I4/mcm CsN3(112) on I4/mmm PbF4(001) / r2SCAN+rVV10 with HSE06 band edges / valence band offset (CsN$_{3}$ relative to PbF$_{4}$) 3.21 eV / conduction band offset (CsN$_{3}$ relative to PbF$_{4}$) 4.86 eV
I-42d CuAlTe2(103) on I-42d AgInSe2(103), fit 2 / r2SCAN+rVV10 with HSE06 band edges (remark: not checked against measurements) / valence band offset (CuAlTe$_{2}$ relative to AgInSe$_{2}$) 0.46 eV / conduction band offset (CuAlTe$_{2}$ relative to AgInSe$_{2}$) 1.69 eV